First-principles data

Calculations on BeO3Si (Aem2) with DFT-PBEsol yield a calculated band-gap energy of 5.54 eV.